{"compound": "amorphous Al₂O₃ with 7.2 OH/nm²", "system": "inhibitor layer of butyltrihydroxysilane (bound by Si(nBu)(OH)3 + OH* → SiC4H11O3* + H2O), slab cell with a surface area of 1.11 nm²", "method": "optB88-vdW//r2SCAN+rVV10", "remark": "r2SCAN+rVV10 missed its lab check on layers' densities and losses; one patch of a glass that a learned potential made; sensitive to the site; the slab has a lower form", "saturation density of molecules, until sites are exhausted or further molecules bind over 1.2 eV more weakly than the first [molecules per nm²]": 3.6}
{"compound": "methylated amorphous SiO2 (a model of SiOCH), with 2.8 Si-CH3 and 1.4 OH per nm²", "system": "inhibitor layer of trimethoxy(phenyl)silane (bound by SiPh(OMe)3 + H* → SiC8H11O2* + CH4O), 1.45 nm² cell", "method": "HSE06-D3(BJ)//r2SCAN+rVV10", "remark": "r2SCAN+rVV10 missed its lab check on layers' densities and losses; another form might fill its gaps; one patch of a glass that a learned potential made; the slab may have a lower form; this layer may not form", "saturation density of molecules, until sites are exhausted or further molecules bind over 0.5 eV more weakly than the first [molecules per nm²]": 0.7}
{"compound": "clean tungsten (110) surface", "system": "inhibitor layer of imidazole (bound by imidazole → C3H3N2* + ½ H2), slab cell with a surface area of 1.48 nm²", "method": "optB88-vdW//r2SCAN+rVV10", "remark": "r2SCAN+rVV10 missed its lab check on layers' densities and losses", "saturation density of molecules, until sites are exhausted or further molecules bind over 2.0 eV more weakly than the first [molecules per nm²]": 6.1}
{"compound": "clean a-HfO₂ surface", "system": "inhibitor layer of butanethiol (bound by BuSH → C4H9S* + H*), slab cell with a surface area of 1.19 nm²", "method": "optB88-vdW//r2SCAN+rVV10", "remark": "r2SCAN+rVV10 missed its lab check on layers' densities and losses; one more molecule would fit; one patch of a glass that a learned potential made", "saturation density of molecules, until sites are exhausted or further molecules bind over 0.5 eV more weakly than the first [molecules per nm²]": 1.7}
{"compound": "clean ruthenium (0001) surface", "system": "inhibitor layer of hexanethiol (bound by HexSH → C6H13S* + ½ H2), slab cell with a surface area of 1.57 nm²", "method": "RPBE//r2SCAN+rVV10", "remark": "r2SCAN+rVV10 missed its lab check on layers' densities and losses", "saturation density of molecules, until sites are exhausted or further molecules bind over 2.0 eV more weakly than the first [molecules per nm²]": 5.7}
{"compound": "amorphous Si₃N₄ with 4.3×10¹⁴ cm⁻² NH₂ and 4.3×10¹⁴ cm⁻² NH", "system": "inhibitor layer of ethanethiol (bound by EtSH + NH2* → C2H5S* + NH3), slab cell with a surface area of 1.16 nm²", "method": "rev-vdW-DF2//r2SCAN+rVV10", "remark": "r2SCAN+rVV10 missed its lab check on layers' densities and losses; one patch of a glass that a learned potential made; the slab has a lower form; this layer may not form", "saturation density of molecules, until sites are exhausted or further molecules bind over 0.6 eV more weakly than the first [molecules per nm²]": 3.4}
{"compound": "clean molybdenum (110) surface", "system": "inhibitor layer of FC6H4NH2 (bound by FC6H4NH2 → C6H5NF* + ½ H2), slab cell with a surface area of 1.54 nm²", "method": "RPBE//r2SCAN+rVV10", "remark": "r2SCAN+rVV10 missed its lab check on layers' densities and losses; the full layer is bonded otherwise than a lone molecule", "saturation density of molecules, until sites are exhausted or further molecules bind over 2.0 eV more weakly than the first [molecules per nm²]": 3.3}
{"compound": "bare Cu(111)", "system": "inhibitor layer of butylsilane (bound by SiH3(nBu) → SiC4H11* + ½ H2), 1.48 nm² cell", "method": "rev-vdW-DF2//r2SCAN+rVV10", "remark": "r2SCAN+rVV10 missed its lab check on layers' densities and losses; a denser layer of further products may form", "saturation density of molecules, until sites are exhausted or further molecules bind over 0.8 eV more weakly than the first [molecules per nm²]": 6.1}